[PBEsol+SOC] cubic FeRuZrSc (F-43m), (1 1 0) slab, 4.5 Å film: calculated E_g = 0.0 eV
[hybrid DFT (HSE06)] tetragonal BSi2P (I-42d): calculated E_g = 1.0 eV